DFT results

Calculations on La2GeI2 (P-3m1) with r2SCAN + spin-orbit coupling yield a valence-band spin splitting of 0.00 meV, a spin-splitting parameter α of the valence band of 0.00 eV Å, a spin splitting Δ_CB of 0.00 meV and a CB spin-splitting coefficient α of 0.00 eV Å. Calculations on cubic Cs2NaLaBr6 with r2SCAN + spin-orbit coupling yield a valence-band spin splitting of 0.00 meV, a spin-splitting parameter α of the valence band of 0.00 eV Å, a spin splitting Δ_CB of 0.00 meV and a CB spin-splitting coefficient α of 0.00 eV Å. Calculations on NaAg4F5 (I4/m) with r2SCAN + spin-orbit coupling yield a valence-band spin splitting of 0.00 meV, a spin-splitting parameter α of the valence band of 0.00 eV Å, a spin splitting Δ_CB of 0.00 meV and a CB spin-splitting coefficient α of 0.00 eV Å. Calculations on Hg3SnO2F6 (P-3m1) with r2SCAN + spin-orbit coupling yield a valence-band spin splitting of 0.00 meV, a spin-splitting parameter α of the valence band of 0.00 eV Å, a spin splitting Δ_CB of 0.00 meV and a CB spin-splitting coefficient α of 0.00 eV Å. With r2SCAN + spin-orbit coupling, we obtain for cobalt yellow (K3Co(NO2)6) a valence-band spin splitting of 0.00 meV, a spin-splitting parameter α of the valence band of 0.00 eV Å, a spin splitting Δ_CB of 0.00 meV and a CB spin-splitting coefficient α of 0.00 eV Å. With r2SCAN + spin-orbit coupling, we obtain for BaZnCr2O8 (R-3) a valence-band spin splitting of 0.00 meV, a spin-splitting parameter α of the valence band of 0.00 eV Å, a spin splitting Δ_CB of 0.00 meV and a CB spin-splitting coefficient α of 0.00 eV Å. Calculations on Na2C3O2 (C2/c) with r2SCAN + spin-orbit coupling yield a valence-band spin splitting of 0.00 meV, a spin-splitting parameter α of the valence band of 0.00 eV Å, a spin splitting Δ_CB of 0.00 meV and a CB spin-splitting coefficient α of 0.00 eV Å. Calculations on Ru2OBr8 (C2/m) with r2SCAN + spin-orbit coupling yield a valence-band spin splitting of 0.00 meV, a spin-splitting parameter α of the valence band of 0.00 eV Å, a spin splitting Δ_CB of 0.00 meV and a CB spin-splitting coefficient α of 0.00 eV Å. Calculations on C12H13N3O4S (P-1) with r2SCAN + spin-orbit coupling yield a valence-band spin splitting of 0.00 meV, a spin-splitting parameter α of the valence band of 0.00 eV Å, a spin splitting Δ_CB of 0.00 meV and a CB spin-splitting coefficient α of 0.00 eV Å. With r2SCAN + spin-orbit coupling, we obtain for RaHgBr4 (I41/amd) a valence-band spin splitting of 0.00 meV, a spin-splitting parameter α of the valence band of 0.00 eV Å, a spin splitting Δ_CB of 0.00 meV and a CB spin-splitting coefficient α of 0.00 eV Å. Calculations on SiO2 (C2/m) with r2SCAN + spin-orbit coupling yield a valence-band spin splitting of 0.00 meV, a spin-splitting parameter α of the valence band of 0.00 eV Å, a spin splitting Δ_CB of 0.00 meV and a CB spin-splitting coefficient α of 0.00 eV Å. Calculations on ZrCoAs (F-43m) with r2SCAN + spin-orbit coupling yield a valence-band spin splitting of 0.00 meV, a spin-splitting parameter α of the valence band of 0.07 eV Å, a spin splitting Δ_CB of 0.00 meV and a CB spin-splitting coefficient α of 0.06 eV Å. Calculations on C14H6Ag2N2O10U (P-1) with r2SCAN + spin-orbit coupling yield a valence-band spin splitting of 0.00 meV, a spin-splitting parameter α of the valence band of 0.00 eV Å, a spin splitting Δ_CB of 0.00 meV and a CB spin-splitting coefficient α of 0.00 eV Å. Calculations on Cu2MgSnSe4 (Pmn21) with r2SCAN + spin-orbit coupling yield a valence-band spin splitting of 0.00 meV, a spin-splitting parameter α of the valence band of 0.15 eV Å, a spin splitting Δ_CB of 0.00 meV and a CB spin-splitting coefficient α of 0.20 eV Å. With r2SCAN + spin-orbit coupling, we obtain for Cs5BiO4F2 (Amm2) a valence-band spin splitting of 0.00 meV, a spin-splitting parameter α of the valence band of 0.10 eV Å and a spin splitting Δ_CB of 0.00 meV. With r2SCAN + spin-orbit coupling, we obtain for 2H-SnS2 (P-3m1) a valence-band spin splitting of 0.00 meV, a spin-splitting parameter α of the valence band of 0.00 eV Å, a spin splitting Δ_CB of 0.00 meV and a CB spin-splitting coefficient α of 0.00 eV Å. Calculations on RbNbSi3O9 (P-6c2) with r2SCAN + spin-orbit coupling yield a valence-band spin splitting of 0.00 meV, a spin splitting Δ_CB of 9 meV and a CB spin-splitting coefficient α of 0.06 eV Å. Calculations on Ac2ZnTiO6 (P4mm) with r2SCAN + spin-orbit coupling yield a valence-band spin splitting of 0.00 meV and a spin splitting Δ_CB of 1 meV. With r2SCAN + spin-orbit coupling, we obtain for K2(NO2)(NO3) (P1) a valence-band spin splitting of 1 meV and a spin splitting Δ_CB of 1 meV. Calculations on NaTlMg2Cl8 (P2/m) with r2SCAN + spin-orbit coupling yield a valence-band spin splitting of 0.00 meV, a spin-splitting parameter α of the valence band of 0.00 eV Å, a spin splitting Δ_CB of 0.00 meV and a CB spin-splitting coefficient α of 0.00 eV Å. Calculations on C4H5FO2 (P21/c) with r2SCAN + spin-orbit coupling yield a valence-band spin splitting of 0.00 meV, a spin-splitting parameter α of the valence band of 0.00 eV Å, a spin splitting Δ_CB of 0.00 meV and a CB spin-splitting coefficient α of 0.00 eV Å. Calculations on RbInP2Se7 (C2) with r2SCAN + spin-orbit coupling yield a valence-band spin splitting of 10 meV, a spin-splitting parameter α of the valence band of 0.17 eV Å and a spin splitting Δ_CB of 37 meV. Calculations on TiSnF6 (C2/c) with r2SCAN + spin-orbit coupling yield a valence-band spin splitting of 0.00 meV, a spin-splitting parameter α of the valence band of 0.00 eV Å, a spin splitting Δ_CB of 0.00 meV and a CB spin-splitting coefficient α of 0.00 eV Å. Calculations on AcSbO2Se (Cmcm) with r2SCAN + spin-orbit coupling yield a valence-band spin splitting of 0.00 meV, a spin-splitting parameter α of the valence band of 0.00 eV Å, a spin splitting Δ_CB of 0.00 meV and a CB spin-splitting coefficient α of 0.00 eV Å. With r2SCAN + spin-orbit coupling, we obtain for C30H36Br2N2O4 (P-1) a valence-band spin splitting of 0.00 meV, a spin-splitting parameter α of the valence band of 0.00 eV Å, a spin splitting Δ_CB of 0.00 meV and a CB spin-splitting coefficient α of 0.00 eV Å. Calculations on Li5NCl2 (R-3m) with r2SCAN + spin-orbit coupling yield a valence-band spin splitting of 0.00 meV, a spin-splitting parameter α of the valence band of 0.00 eV Å, a spin splitting Δ_CB of 0.00 meV and a CB spin-splitting coefficient α of 0.00 eV Å. Calculations on C15H13N3 (P-1) with r2SCAN + spin-orbit coupling yield a valence-band spin splitting of 0.00 meV, a spin-splitting parameter α of the valence band of 0.00 eV Å, a spin splitting Δ_CB of 0.00 meV and a CB spin-splitting coefficient α of 0.00 eV Å. Calculations on C20H15OPS2 (P-1) with r2SCAN + spin-orbit coupling yield a valence-band spin splitting of 0.00 meV, a spin-splitting parameter α of the valence band of 0.00 eV Å, a spin splitting Δ_CB of 0.00 meV and a CB spin-splitting coefficient α of 0.00 eV Å. Calculations on Pd2S3 (Cmcm) with r2SCAN + spin-orbit coupling yield a valence-band spin splitting of 0.00 meV, a spin-splitting parameter α of the valence band of 0.00 eV Å, a spin splitting Δ_CB of 0.00 meV and a CB spin-splitting coefficient α of 0.00 eV Å. With r2SCAN + spin-orbit coupling, we obtain for LiInO2 (I41/amd) a valence-band spin splitting of 0.00 meV, a spin-splitting parameter α of the valence band of 0.00 eV Å, a spin splitting Δ_CB of 0.00 meV and a CB spin-splitting coefficient α of 0.00 eV Å. Calculations on layered antiperovskite Li7O2Br3 (I4/mmm) with r2SCAN + spin-orbit coupling yield a valence-band spin splitting of 0.00 meV, a spin-splitting parameter α of the valence band of 0.00 eV Å, a spin splitting Δ_CB of 0.00 meV and a CB spin-splitting coefficient α of 0.00 eV Å. Calculations on Sr4Sb2S (Cmce) with r2SCAN + spin-orbit coupling yield a valence-band spin splitting of 0.00 meV, a spin-splitting parameter α of the valence band of 0.00 eV Å, a spin splitting Δ_CB of 0.00 meV and a CB spin-splitting coefficient α of 0.00 eV Å.